DFT results

| compound | symmetry | case | functional | remark | result |
|---|---|---|---|---|---|
| ordered Mg0.75Zn0.25O | Cmmm | H interstitial defect | r2SCAN with HSE06 band edges | - | transition level (−1/+1) above Ev 4.45 eV; transition level (−1/+1) below Ec 0.84 eV |
| Al2(CN2)3 | R-3c | Al-site vacancy | r2SCAN with HSE06 band edges | - | triple acceptor level (−3/−2) above Ev 2.55 eV; triple acceptor level (−3/−2) below Ec 1.62 eV |
| BaAl2(P2O7)2 | P-1 | H interstitial defect | DD-RSH-CAM | further charges may be stable | transition level (−1/+1) above Ev 6.34 eV; transition level (−1/+1) below Ec 3.94 eV |
| Ba2CaPd3O6 | Fmmm | O vacancy, site 32p at 0.19 0.12 0.4 | r2SCAN with HSE06 band edges | further charges may be stable | acceptor level (−1/0) above Ev 2.10 eV; acceptor level (−1/0) below Ec 0.96 eV; double acceptor level (−2/−1) above Ev 2.70 eV; double acceptor level (−2/−1) below Ec 0.36 eV |
| SrCa3O4 | Pm-3m | Cl on O's site, site 1b at 0.5 0.5 0.5 | HSE | - | donor level (0/+1) above Ev 5.00 eV; donor level (0/+1) below Ec 0.03 eV |
| HoTaO4 (holmium tantalate) | C2/c | W at the Ta position | HSE | further charges may be stable; 4f levels left out | donor level (0/+1) above Ev 3.71 eV; donor level (0/+1) below Ec 2.00 eV; acceptor level (−1/0) above Ev 4.52 eV; acceptor level (−1/0) below Ec 1.20 eV; transition level (−3/−1) above Ev 5.51 eV; transition level (−3/−1) below Ec 0.21 eV |
| MgO | Fm-3m | interstitial Au | DD-RSH-CAM | further charges may be stable | transition level (+1/+3) above Ev 2.17 eV; transition level (+1/+3) below Ec 6.39 eV; donor level (0/+1) above Ev 6.51 eV; donor level (0/+1) below Ec 2.05 eV; acceptor level (−1/0) above Ev 6.80 eV; acceptor level (−1/0) below Ec 1.77 eV |
| m-zirconia | - | complex formed by Ca at the Zr position and a H interstitial defect | PBE0 | - | transition level (−3/−1) above Ev 4.85 eV |
| ordered Ba1.5Sr0.5ZnWO6 | R3m | W-site vacancy, Wyck. 3a, frac. coords. 0 0 0.87 | HSE | - | transition level (−6/−2) above Ev 2.53 eV; transition level (−6/−2) below Ec 1.95 eV |
| NaTa3O8 | Ibam | C at the O position, on the crystallographic 16k site with (x, y, z) = (0.19, 0.36, 0.3) | HSE | further charges may be stable | transition level (+2/+4) above Ev 2.94 eV; transition level (+2/+4) below Ec 1.29 eV; transition level (0/+2) above Ev 3.04 eV; transition level (0/+2) below Ec 1.19 eV; transition level (−2/0) above Ev 3.24 eV; transition level (−2/0) below Ec 0.99 eV |
| hexagonal gallium nitride | - | complex formed by C at the Ga position and Zn at the Ga position | r²SCAN | - | donor level (0/+1) above Ev 0.46 eV |
| Cu2SiS3 | Cmc21 | interstitial Si | HSE | - | transition level (0/+2) above Ev 0.52 eV; transition level (0/+2) below Ec 1.94 eV; acceptor level (−1/0) above Ev 1.14 eV; acceptor level (−1/0) below Ec 1.32 eV; double acceptor level (−2/−1) above Ev 1.61 eV; double acceptor level (−2/−1) below Ec 0.86 eV |